Computed values

When orthorhombic terbium platinum germanide (TbPtGe) in Pnma is calculated with DFT (r2SCAN), the mean interband ε2 from 800 to 2500 nm is 21.

We ran DFT (r2SCAN) on orthorhombic intermetallic BaCaPt2Sn4 in Amm2 and found that its mean interband ε2 from 800 to 2500 nm is 22.

When rhombohedral titanium ditelluride (TiTe2) in R-3m is calculated with r2SCAN+rVV10, the mean interband ε2 from 800 to 2500 nm is 20.

We ran DFT (r2SCAN) on tetragonal lanthanum iridium gold antimonide (La2Ir3AuSb4) in P-4m2 and found that its mean interband ε2 from 800 to 2500 nm is 24.

We ran r2SCAN+rVV10 on rhombohedral strontium zirconium arsenide (SrZrAs2) in R-3m and found that its mean interband ε2 from 800 to 2500 nm is 12.

When rhombohedral Zr6OS in R-3 is calculated with DFT (r2SCAN), the mean interband ε2 from 800 to 2500 nm is 34.

We ran DFT (r2SCAN) on tetragonal La3Pt2B2N3 in I4/mmm and found that its mean interband ε2 from 800 to 2500 nm is 14.

When tetragonal intermetallic LaRuSn3 in I4mm is calculated with DFT (r2SCAN), the mean interband ε2 from 800 to 2500 nm is 28.

We ran DFT (r2SCAN) on rhombohedral intermetallic Sc4RuCu2Zn in R-3m and found that its mean interband ε2 from 800 to 2500 nm is 25.

When tetragonal lanthanum copper indium germanide (La2Cu4InGe3) in P-4m2 is calculated with DFT (r2SCAN), the mean interband ε2 from 800 to 2500 nm is 25.

We ran DFT (r2SCAN) on orthorhombic intermetallic TiFe2Pt3 in Pmmm and found that its mean interband ε2 from 800 to 2500 nm is 31.

We ran DFT (r2SCAN) on tetragonal intermetallic Y2IrAl8 in P4/mmm and found that its mean interband ε2 from 800 to 2500 nm is 26.